First-principles data

PbGe (space group F-43m), (110) surface, 13.7 Å film; r2SCAN (remark: doubtful: it includes the strain energy of another functional's geometry); surface energy per unit area 0.61 J m⁻²
Co (space group Fm-3m), (111) surface, 6.1 Å film; RPBE; surface energy per unit area 1.94 J m⁻²; vs measured: Co (Fm-3m): mean surface energy 2.282 J/m² (high temperature, near melting point)
(010) Li₂Ga surface (space group Cmcm, orthorhombic), 4.7 Å film; PBEsol+D3(BJ); surface energy per unit area 1.49 J m⁻²
In3P2As (space group P3m1), (11-20) surface, 10.5 Å film; LDA (remark: doubtful: it includes the strain energy of another functional's geometry); surface energy per unit area 0.72 J m⁻²
(10-10) PdNi₂ surface (space group P-3m1, trigonal), 11.4 Å film; EAM (force field); surface energy per unit area 1.66 J m⁻²
(100) FeNiGeSi surface (space group P2₁, monoclinic), 4.5 Å film; SevenNet-0 (machine-learned potential); surface energy per unit area 0.83 J m⁻²
(11-20) ordered Sc₀.₇₅In₀.₂₅N surface (space group R-3m, rhombohedral), 6.4 Å film; PBE (remark: doubtful: it includes the strain energy of another functional's geometry); surface energy per unit area 2.13 J m⁻²
(10-10) ordered CuIn₀.₅Ga₀.₅O₂ surface (space group P-3m1, trigonal), 13.6 Å film; MACE-MPA-0 (machine-learned potential); surface energy per unit area 0.50 J m⁻²